| crystal | space group | system | theory | remark | result |
|---|---|---|---|---|---|
| TiTa4SiC4 | P3m1 | spin polarization neglected | GGA-PBE | - | theoretical electronic band gap 0.0 eV |
| CaSO4·2H2O gypsum | - | - | an optimally tuned hybrid (PBE-based) | - | theoretical energy difference ΔE_g between the smallest direct and fundamental band gaps using the optimally tuned (OT) hybrid 0.01 eV; tuned short-range exact-exchange admixture 36.7 %; second central moment of the Wannier function used in the tuning procedure 1.67 Å² |
| TbBe2H2 | P-3m1 | - | GGA-PBE | - | density ρ 5.68 g/cc; ΔE vs. competing phases 220 meV/atom; N(E_F) 0.32 per eV per atom |
| Yb2VO4 | P21/c | - | r2SCAN+U | the magnetic order is undecided | maximum atomic magnetic moment μ_max 1.52 Bohr magnetons; μ_0M 0.00 T; abs(P(E_F)) 0.0 % |
| Li2SrCl4 | Ama2 | - | GGA-PBE | - | theoretical electronic band gap 5.4 eV |
| Y3Mn4ZnGa | C2/m | - | r2SCAN+rVV10 | - | theoretical electronic band gap 0.0 eV |
| Ba2CdWO6 | I4/m | - | HSE | - | theoretical smallest direct band-gap energy E_g,dir 4.84 eV; density ρ 7.61 g/cc; ΔE vs. competing phases -29 meV/atom |
| RbKMnBr5 | Pmmm | - | r2SCAN+U | - | theoretical smallest direct band-gap energy E_g,dir 0.60 eV |
| RbSbAs | C2/m | - | r²SCAN | - | electronic contribution to the dielectric constant from r2SCAN 7.73 |
| ordered Rb0.5K0.5PdF3 | P4/mmm | - | r2SCAN linear response, Monte Carlo | - | Néel point calculated by the linear-response method 799 K |
| NaTlO2 | R-3m | - | r²SCAN | - | theoretical electronic band gap 1.1 eV |
| ordered CoSBr0.5Cl0.5 | Pmm2 | - | HSE | - | theoretical electronic band gap 1.1 eV |
| NaNbB2O6 | C2/c | - | r²SCAN | - | density ρ 4.13 g/cc; ΔE vs. competing phases 95 meV/atom; cohesive energy E_c 6.27 eV atom⁻¹ |
| Nb3W | Pm-3n | - | GGA-PBE | - | ΔH_f 0.1 eV atom⁻¹ |
| SmRh6InB2 | Fm-3m | - | r²SCAN | 4f moments left out; the magnetic order is undecided | maximum atomic magnetic moment μ_max 0.18 Bohr magnetons; μ_0M 0.08 T; abs(P(E_F)) 1 %; E(lowest non-FM order) − E(FM) 1 meV per magnetic atom |
| Ca2TiTaO6 | P21/m | - | r2SCAN+U | - | density ρ 5.64 g/cc; ΔE vs. competing phases -17 meV/atom |